Calculated properties

Formula; Symmetry; System; Method; Remark; Work function φ [eV]
Y₄PtIn₃; P4/mmm; (110) surface plane, film 5.0 angstroms in thickness; r²SCAN; -; 3.22
SrZn₂Sn₂; P2₁/m; (010) surface plane, film 9.0 angstroms in thickness; GGA-PBEsol; -; 3.84
MnS₂; -; P atom occupying a S lattice site (P_S) in a sheet, 1 of 24 replaced; GGA-PBEsol; -; 5.68
W₄B₃; C2/m; (010) surface plane, film 7.7 angstroms in thickness; WC; -; 4.52
LaFe₂Si; -; (11-20) film, ≈8-Å-thick layer with the outermost Fe substituted by Ni, indices in the ordered crystal's lattice basis; HSE; doubtful; 3.37
L21 TaNi₂Al; -; (110) surface plane, film 8.4 angstroms in thickness; HSEsol+SOC; -; 4.57
V₂Pd₅; C2/c; (001) surface plane, film 7.0 angstroms in thickness; TASK; doubtful; 3.94
TaRh₄Al₅; P4/mmm; (110) surface plane, film 4.2 angstroms in thickness; r²SCAN+SOC; -; 4.59
FeCo₂Ni; R3m; (112̄0) surface plane, film 3.7 angstroms in thickness; BLYP; -; 3.60
LaYRuCu; F4̄3m; (110) surface plane, film 9.8 angstroms in thickness; HSE; -; 2.87
full-Heusler ScPd₂Pb; -; (110) surface plane, film 7.0 angstroms in thickness; GGA-PBEsol; -; 4.13
Ni₅Al₃; Pbam; (100) surface plane, film 7.4 angstroms in thickness; r²SCAN; -; 4.44